First-principles data

CsSrH3 (Pm-3m), on the lattice of CsCaH3; PBEsol; calculated smallest direct gap: 2.172 eV
SiHBr3 (P63), at 8 GPa; rVV10; calculated smallest direct gap: 3.592 eV
Zn7HgSe7Te (P3m1, no. 156); HSE06; calculated smallest direct gap: 1.141 eV
ZrTiS4 (P2/m, no. 10); HSE06+D3; calculated smallest direct gap: 1.288 eV
antimony selenobromide (SbSeBr) (P63mc, no. 186); MS1; calculated smallest direct gap: 1.209 eV
C4H11NO2S (Pmn21, no. 31), shear strain of +1.12% between the [100] and [001] directions; optB88-vdW; calculated smallest direct gap: 6.626 eV
Zn4GaAlO7 (P63/mmc, no. 194); HSE03; calculated smallest direct gap: 2.660 eV
AuTaCl6 (R-3, no. 148); HSE06; calculated smallest direct gap: 2.222 eV
HPC-bismuth(III) oxide; HSE06; calculated smallest direct gap: 2.560 eV; vs measured: Bi2O3 (β, tetragonal, P-421c): band gap 2.58 eV
CB4Cl6O (R3m, no. 160), at 1 gigapascals; GLLB-SC; calculated smallest direct gap: 6.601 eV
CaSn2O5 (C2/c, no. 15); vdW-DF-cx; calculated smallest direct gap: 1.669 eV
BeHgSiSe4 (I-4, no. 82), keeping the BeHgGeSe4 lattice; revM11; calculated smallest direct gap: 6.397 eV
Al2SSe2 (Cc), -0.5% uniaxial strain along [001]; r2SCAN; calculated smallest direct gap: 3.281 eV
K4Na2SbBi (P-6m2, no. 187); GW (G₀W₀@HSE06); calculated smallest direct gap: 0.908 eV
NaNCO (R3m, no. 160); DD-RSH-CAM; calculated smallest direct gap: 9.132 eV
arsenic trifluoride (AsF3) (P63, no. 173), at 4 gigapascals; HSE06+D3; calculated smallest direct gap: 7.274 eV